{"compound": "Cr5Fe6AlO16", "space_group": "Cm", "method": "PBE+U", "largest on-site spin moment [μB]": 4.280}
{"compound": "Mg8SnSiGe2", "space_group": "I4/mmm", "method": "LDA", "cell volume per atom [Å^3/atom]": 21.6}